DFT results

According to DFT (LDA), h-BN (P6<sub>3</sub>/mmc, hexagonal) (-4.5% (0001) biaxial strain, out-of-plane dimension fixed) (remark: doubtful) has a direction-averaged hole mass m<sub>h</sub> (harmonic mean) of 0.898 m0.
According to DFT (PBE), Al3 Lu1 O9 Sc2 (Cmmm, orthorhombic) has a direction-averaged hole mass m<sub>h</sub> (harmonic mean) of 0.728 m0.